Calculated properties

Formula & System & Functional & Remark & In 3d5/2 relative binding energy (substrate line set to zero) [eV] \\
\hline
bare InP(110) & surface In atom (bonded to 3 P, and to N of the adsorbate; 0.3 Å below the adsorbate-free surface's top heavy atom) beside intact adsorbed HfCp(NMe2)3, coverage 0.68 per nm² & PBEsol ΔSCF on r2SCAN+rVV10 geometries & its lab check passed, but had no case like this & -0.11 \\